LAK on r2SCAN geometries run on InSb (space group F-43m) doped with 2.3×10²⁰ cm⁻³ Bi occupying 1.56% of the Sb sublattice, periodic doping, neutral charge state, lattice vectors held at pristine r2SCAN+rVV10 values, SOC off (remark: not checked against measurements) finished: number of itinerant carriers in the host bands per dopant = 0.00